Computed values

We ran optB88-vdW//rev-vdW-DF2 on the reaction Ru(CO)4* → Ru(CO)3* + CO* on Ru/Si-terminated CsCl-type RuSi(110) precovered with 5.1 Cl per nm² (A = 0.97 nm²) (remark: the same calculation in rev-vdW-DF2 missed its lab check on clean surfaces' barriers; the layer rearranges into a higher form than its reference, and a lower one may exist; the barrier may be too high, as the path starts above the reactants' lowest state; the saddle has no imaginary mode on a rigid slab) and found that its ETS − EIS, with the adsorbed reactant as initial state is 0.75 eV. When the reactant complex of the gas-phase abstraction Ni(tmeda)Cl2 + O → Ni(CH3N(CH3)CH2CHN(CH3)CH3)Cl2 + OH (triplet; tmeda: tetramethylethylenediamine) is calculated with ωB97X-D3(BJ), the entropy relative to the separated reactants at 298 K and 1 bar is -149.9 J/(mol K), the Ni–O bond length (additional bond between the reactants) is 1.75 Å, the Ni–O Mayer BO (additional inter-reactant bond) is 0.98, the q_Hirshfeld (first reactant fragment) is 0.23 e and the net spin population (α − β) on the first reactant moiety is 1.08. When SiF2(NH2)(N(SiH3)2) + H2O2 → SiF2(NH2)(OOH) + SiH3(NHSiH3) (in water) (purely implicit solvation in pure water, undissociated molecules at 1 M) is calculated with PBE0-D3(BJ)/SMD//B3LYP-D4 (remark: checked against only a few measurements), the ΔG_rxn at 25 °C is -7.3 kJ/mol. When As on Si's site next to interstitial Si in diamond cubic Si in Fd-3m (net spin 1 μB at charge +2 and 0 μB at charge +1, in a metastable form at charge +1) is calculated with HISS (remark: one charge is never the lowest (negative U); it has rearranged away from the named sites; the pair isn't bound at some charges; such values missed their lab check), the vertical emission energy for recombination of a conduction band electron with the defect in charge state +2 is 0.61 eV, the vertical absorption energy for exciting an electron from the defect at charge +1 to the conduction band is 1.16 eV, the vertical photoluminescence energy for hole capture at charge +1 is 0.26 eV and the vertical photoionization energy for hole emission from charge state +2 is 0.80 eV. We ran r²SCAN on a Nb interstitial defect in TiC in Fm-3m (remark: not checked against measurements; it pushes an atom of Ti off its site) and found that its E_sol(Nb) vs. bulk Nb is 7.86 eV. When a bilayer of GaSe-type In2SSe (S-In-In-Se from the bottom) on InSe in AbbA BaaB stacking (site order bottom to top, uppercase = anion, coherently strained layers) is calculated with HSE06 on r2SCAN+rVV10 geometries (remark: not checked against measurements), the VBM relative to the vacuum level above (at 0.15 of the way from Γ to K) is -6.194 eV, the share of the VBM partial charge density in layer 1 from the bottom is 59 %, the share of the VBM partial charge density in layer 2 from the bottom is 41 %, the conduction band edge at Γ with respect to the vacuum level above the slab is -4.246 eV, the projected weight of the lowest-energy conduction band state on layer 1 from the bottom is 24 % and the projected weight of the lowest-energy conduction band state on layer 2 from the bottom is 76 %. When a Nb atom occupying a Ga lattice site in CuAu-I GaAlAs2 (chemically ordered alloy, growth conditions giving the lowest formation energy, Δμ(Nb) = -1.35 eV, Δμ(Ga) = -0.67 eV with respect to elemental Nb and Ga) is calculated with r2SCAN with HSE06 band edges (remark: not converged with the cell's size; not checked against measurements), the formation energy E_f of the defect with charge -1 for a Fermi level at the top of the valence band is 4.39 eV. When a pair made of a Hf atom occupying a Ge lattice site and a Hf atom occupying a Ge lattice site in α-quartz GeO2 in P3_121 (charge +1, spin 1/2, about C1 symmetry, nucleus: Hf with 4 O at 1.91 to 2.09 Å, part of the defect, 2.09 Å from the atom with the most spin) is calculated with HSE06 (remark: a lower, rearranged state exists; the isotropic part lacks core polarization), the Hf-177 isotropic HFCC is -24.8 MHz and the axial part (A∥ − A_iso)/2 of the ¹⁷⁷Hf hyperfine tensor is 3.96 MHz. When a Si vacancy near the interface of ZrO2/SiO2 on Si(001) (1.7 Å into the Si from interface 1, the upper (001) face of Si against SiO2, at a site bonded to 4 Si, Fermi level at the VBM of Si, against Si) is calculated with HSE06 (remark: one site in one model; a nearby site is lower; a lower state of another sort isn't counted; includes a wider rearrangement of the stack; not converged with the cell's size; not checked against measurements), the formation energy (q = -2) is 5.34 eV. When Ti(NMe2)4 adsorbed on bare β-Si3N4(0001) (coverage 0.67 per nm², reacted: split into TiC6H18N3 (on N and Si) and C2H6N (on Si), 1 Ti-N bond opened) is calculated with rev-vdW-DF2//r2SCAN+rVV10 (remark: not checked against measurements; the surface is metastable, as it has a lower form; other products may be lower), the reactive adsorption energy from the gas (negative if exothermic) is -6.36 eV. When an ordered monolayer of the thiol C6H6S (R-SH → RS* + ½ H2, R = phenyl) on bare Rh(111) (4.02 molecules per nm², 2 per cell) is calculated with optB88-vdW on rev-vdW-DF2 geometries (remark: not checked against measurements; noisy by about 0.05 eV), the work function of the bare surface is 5.46 eV. When a Cl atom (in Cl2OV; bonded to V) of the adsorbed product of the step O-H* + VOCl3 → O-VOCl2* + HCl on hydroxylated monoclinic HfO2(-111) surface (2.3 terminal OH/nm², 2.3 bridging OH/nm²) (0.76 nm⁻² coverage) is calculated with r2SCAN on r2SCAN+rVV10 geometries (remark: the product may have lower forms), the Bader effective charge of chlorine in the ground state is -0.48 e, the Bader atomic charge q(Cl) in the core-hole final state, hole charge counted is 0.12 e and the increase in the adsorbate's Bader electron population with the core hole (an overestimate of the charge transfer) is 0.34. When Hf on Mg's site in MgZnSe2 in P-4m2 (an ordered alloy, with the pure elements as reservoirs) is calculated with rev-vdW-DF2 with HSE06 band edges (remark: not checked against measurements), the formation energy ΔEf with the Fermi level at the center of the bandgap is 1.15 eV and the most stable charge state with the Fermi level at midgap is 2 e. When an O vacancy near the interface of HfO2/SiO2 on Si(110) (0.5 Å into the amorphous SiO2 from interface 1, the upper (110) face of Si against SiO2, total charge 0, reaction: Si-Si + HF → Si-F + H-Si) is calculated with r²SCAN (remark: one path at one site in one model; not checked against measurements), the initial-state energy relative to the isolated neutral site and gas-phase HF is 1.12 eV, the ΔETS vs. neutral site + HF(g) is 1.35 eV and the final-state energy relative to the isolated neutral site and gas-phase HF is -1.21 eV. We ran r2SCAN + harmonic transition-state theory on an N vacancy near the heterointerface of Al0.25Ga0.75N grown pseudomorphically on GaN(0001) (4.2 Å into the GaN from interface 1, the Ga face, (0001), of GaN against Al0.25Ga0.75N, total charge +2, reaction: H in the N vacancy → the vacancy + H on a nearby anion) (remark: one path at one site in one model; the products have a lower arrangement; only H's modes are counted; no tunnelling; not checked against measurements) and found that its kH/kD for the reverse reaction at 125 °C is 4.0 and its kH/kD for the reverse reaction at 400 °C is 2.4. When a pair made of a B atom occupying an Al lattice site and an Y atom occupying an Al lattice site in wurtzite AlN in P6_3mc (charge -1, Cs symmetry, local vibrational mode: the 3rd highest of 3, mostly of atoms other than the defect's B, in a phonon gap) is calculated with r²SCAN (remark: its lab check passed, but had no case like this), the harmonic frequency is 604 cm-1 and the harmonic wavenumber ν̃ after ¹¹B → ¹⁰B isotope substitution of the defect boron atom is 605 cm-1. When a Pd atom occupying a Ga lattice site in zinc-blende GaAs in F-43m (M_tot = 2 μ_B at q = -1, M_tot = 1 μ_B at q = -2) is calculated with HISS (remark: the spin is unsure; such values missed their lab check), the vertical emission energy for recombination of a conduction band electron with the defect in charge state -1 is 0.33 eV, the vertical absorption energy for exciting an electron from the defect at charge -2 to the conduction band is 0.65 eV, the vertical photoluminescence energy for hole capture at charge -2 is 1.07 eV and the vertical photoionization energy for hole emission from charge state -1 is 1.39 eV. We ran HSE06//r2SCAN+rVV10 on Ge(100)-(2×1) passivated with one H per dimer atom, in which 0.8 H/nm² have been swapped for Br (cell area 1.28 nm²) (remark: r2SCAN+rVV10 missed its lab check on level shifts) and found that its E_vac(modified) − E_vac(unmodified), each relative to the potential deep in the slab is 0.31 eV. When Pt on Si's site in 3C-SiC in F-43m (3C polytype, charge -1, spin 3/2, about Td symmetry, nucleus: C with 4 Si at 1.88 to 1.89 Å, 5.66 Å from the atom with the most spin, mean of 4 alike) is calculated with DD-PBE0 on HSE06 geometries, the A_iso(¹³C) is 1.45 MHz, the dipolar ¹³C hyperfine coupling constant T (A∥ = a_iso + 2T) is 0.06 MHz and the Voronoi atomic spin population ρ is 0.002 electrons. When the reaction AlH(acac)* → Al(acac)* + H* on Al/Cu-terminated θ-CuAl2(101) (acac: acetylacetonate) is calculated with rev-vdW-DF2, the dTS(Al-H), breaking bond is 2.58 Å, the transition-state imaginary-mode wavenumber with immobile slab atoms, sign dropped is 121 cm-1, the transition-state net Bader charge of the adsorbate is 0.22 e and the change in forward activation energy on including zero-point energy is -0.02 eV. We ran PBEsol on rescaled r2SCAN geometries on the O-P pair (interstitial O and P on Ru's site) in Ru in P6_3/mmc (supercell of 96 sites, d_pair = 1.66 Å, no host neighbors in common, CN(O–Ru) = 3) (remark: not checked against measurements) and found that its Eb (positive if bound) is 1.380 eV. When the Ir monomer on monolayer MoTe2 is calculated with HSE06//r2SCAN+rVV10 (remark: the same calculation in r2SCAN+rVV10 missed its lab check on barriers), the adatom migration barrier for hopping in the most favorable direction is 1.141 eV. We ran BEEF-vdW on rescaled rev-vdW-DF2 geometries on interstitial nitrogen just below the Al/Ir-terminated (110) surface of IrAl (3 N adatoms per cell (5.9 nm⁻²), the most weakly bound one moved to its preferred subsurface site no deeper than 2.15 Å while the rest remain adsorbed) (remark: the same calculation in rev-vdW-DF2 missed its lab check on pure metals; the layer reconstructs the surface, and other reconstructions may be lower; reference state: metastable, as a structure with two adatoms bonded lies lower) and found that its energy relative to adsorbed N is 1.16 eV. We ran RPBE-D3//r2SCAN+rVV10 on Si2Cl6 adsorbed on hydroxylated β-Ga2O3(010) with 5.8 terminal OH and 5.8 bridging OH per nm² (coverage 0.73 per nm², reacted: split into Si2Cl5 (on O) and Cl (on Ga), 1 Si-Cl bond opened) (remark: not checked against measurements; other products may be lower) and found that its reactive adsorption energy from the gas (negative if exothermic) is -1.48 eV. We ran LAK on HfOsP in P-62m (remark: not checked against measurements; the lattice has imaginary phonons at 295 K in one or more functionals) and found that its ρλ along the a axis at constant λ is 29.9 ×10⁻¹⁶ Ω m², its product of bulk resistivity and electron mean free path for current along c, with constant mean free path is 8.56 ×10⁻¹⁶ Ω m² and its directionally averaged resistivity–mean free path product, constant-λ approximation is 16.3 ×10⁻¹⁶ Ω m². When an In atom (bonded to 4 O and 1 H; to 5 O without the defect; 2.07 Å from the defect) at an O vacancy holding two H (charge 0; as two H on metals; the missing O was bonded to 1 In, 1 Ga and 1 Zn; nearest metals Ga at 1.8 Å, Zn at 1.9 Å, In at 2.2 Å, Ga at 3.2 Å and Ga at 3.5 Å) in amorphous In-Ga-Zn oxide (In:Ga:Zn = 3:2:1) is calculated with HSE06 on r2SCAN geometries (remark: such values missed their lab check, which had only other elements; a learned potential made the glass), the ¹¹⁵In nuclear quadrupole coupling constant (C_Q) is -190 MHz. When a surface Ti atom (bonded to 5 O, and to O of the adsorbate; 0.7 Å below the adsorbate-free surface's top heavy atom) beside intact adsorbed CF3COOH on bare anatase-phase TiO2 (101) substrate (0.86 nm⁻² coverage) is calculated with r2SCAN ΔSCF on r2SCAN+rVV10 geometries (remark: its lab check passed, but had no case like this; less sure for a transition metal in a compound), the Ti 2p3/2 binding energy shift relative to the substrate peak is 0.12 eV, the initial-state term of ΔEB(Ti 2p3/2) relative to the substrate line is -0.09 eV and the final-state component of the Ti 2p3/2 CLS (referenced to the substrate line) is 0.21 eV. We ran HSE06 on a Ga vacancy near the interface of Al2SiO5 on GaN(0001) (3.5 Å into the GaN from interface 1, the Ga face, (0001), of GaN against Al2SiO5, at a site bonded to 4 N, Fermi level at the VBM of GaN, against α-Ga) (remark: one site in one model; the defect moves or rebonds away from this site; includes a wider rearrangement of the stack; not converged with the cell's size; a hybrid's energy for a metal is a doubtful reference; not checked against measurements) and found that its formation energy (q = +3) is 1.65 eV and its formation energy (q = +2) is 3.24 eV. We ran r2SCAN with half a core hole on an O atom (neighbours Zn at 1.97 Å (which has 5 O), Ga at 1.98 Å (5 O), In at 2.24 Å (5 O), In at 2.41 Å (5 O)) in amorphous oxide with a metal composition of In:Ga:Zn = 2:3:1 (quenched, defect-free, sample ID 4, 1 eV broadening applied, energy calibrant: measured ZnO peak) (remark: such values missed their lab check; a learned potential made the glass) and found that its O K-edge XANES onset energy at σ = 0.25 Mb is 531.59 eV, its intensity-weighted mean energy of the O K-edge absorption (528–548 eV) is 538.75 eV, its O K-edge XANES peak energy (peak 1 of 4) is 533.4 eV, its position of the 2nd of 4 oxygen K-edge absorption peaks is 536.8 eV, its energy of the 3rd of 4 absorption maxima at the oxygen K edge is 539.5 eV and its O K-edge XAS peak position (4th of 4 peaks) is 544.3 eV. We ran r²SCAN on an O atom (bonded to 2 In, 1 Ga and 1 Zn; 3.04 Å from the defect) at an O vacancy holding two H (charge 0; as one H on metal and a hydroxyl; the missing O was bonded to 2 In and 1 Ga; nearest metals Ga at 1.9 Å, In at 2.3 Å, In at 2.5 Å, Zn at 3.2 Å and Zn at 3.8 Å) in amorphous In-Ga-Zn oxide (In:Ga:Zn = 5:1:6) (remark: not checked against measurements; a learned potential made the glass; it may ionize in a larger cell; with the core hole its sign may differ) and found that its O 1s binding energy shift in the initial-state approximation, relative to the O mean in the pristine film is 0.26 eV and its initial-state ΔBE(O 1s) vs. the same atom without the defect is 0.06 eV. We ran TASK on Si on N's site near the interface of Si3N4 on the polar faces of GaN (3.9 Å into the GaN from interface 1, the Ga face, (0001), of GaN against Si3N4) (remark: one site in one model; a metastable level in HSE06; the same calculation in HSE06 missed its lab check) and found that its ε(0/-1) − E_VBM, GaN is 1.48 eV. We ran harmonic transition-state theory on optB88-vdW//rev-vdW-DF2 on the reaction Zr(CH3)Cp2Cl* → ZrCp2Cl* + CH3* on Al-terminated D023-ZrAl3(110) (remark: the same calculation in rev-vdW-DF2 missed its lab check on barriers; only an estimate, as no saddle converged) and found that its 200 °C forward rate constant, log10(k/s⁻¹) is 6.3, its 300 °C forward rate constant, log10(k/s⁻¹) is 7.4, its 400 °C forward rate constant, log10(k/s⁻¹) is 8.2 and its log10 of the backward rate constant in site⁻¹ s⁻¹ at 300 °C and unit coverages is 1.4.